First-principles data

monoclinic yttrium orthoniobate [No. 13], neutral Nb vacancy defect, 24-atom supercell, referenced to the pure elements / GGA-PBEsol / formation energy: 17.19 eV
trigonal PtNi₂Cu₂Al₅ [No. 156], neutral antisite Al on the Cu sublattice (next to 7 Al, 3 Cu and 1 Pt), 30-atom supercell, referenced to the pure elements / GGA-PBE (remark: doubtful: it includes the strain energy of another functional's geometry) / formation energy: 0.01 eV
corundum-type divanadium trioxide, neutral vanadium self-interstitial, vanadium-rich, 40 atoms/cell / r²SCAN (remark: doubtful: it includes the strain energy of another functional's geometry) / formation energy: 0.03 eV
TiVC2 [R-3m], neutral C interstitial, 28-atom cell, from the pure elements / PET-OMAD-S (machine-learned potential) / formation energy: 2.92 eV
rhombohedral GST-124 [No. 160], neutral Te self-interstitial, 28-atom supercell, referenced to the pure elements / PET-MAD-S 1.6 (machine-learned potential) (remark: doubtful: it includes the strain energy of another functional's geometry) / formation energy: 2.12 eV
rhombohedral Sc₄InN₅ [No. 166], neutral N vacancy defect (site 1 of 3), 30-atom supercell, referenced to the pure elements / MACE-MPA-0 (machine-learned potential) / formation energy: 3.64 eV
YRh2 [Fd-3m], neutral Y vacancy, 24-atom cell, Rh-rich / PET-OMat-S (machine-learned potential) / formation energy: 0.62 eV
L12 Cu3Ag [Pm-3m], neutral Cu vacancy, 32-atom cell, Ag-rich / r²SCAN / formation energy: 0.93 eV
tetragonal scandium(III) nitride [No. 139], neutral N vacancy defect, -3% biaxial (001) strain, 32-atom supercell, N-rich conditions / PET-OMAD-S (machine-learned potential) / formation energy: 3.87 eV
orthorhombic Cs₂PtCl₃F₃ [No. 42], neutral Cl vacancy defect (site 2 of 2), 36-atom supercell, referenced to the pure elements / r²SCAN / formation energy: 2.07 eV
triclinic NbVO₅ [No. 1], neutral O vacancy defect (next to 2 Nb and 1 V), 28-atom supercell, referenced to the pure elements / revPBE (remark: doubtful: it includes the strain energy of another functional's geometry) / formation energy: 2.62 eV
rhombohedral Li₂NbBiO₆ [No. 146], neutral antisite Li on the Nb sublattice, 40-atom supercell, referenced to the pure elements / MACE-MPA-0 (machine-learned potential) / formation energy: 10.09 eV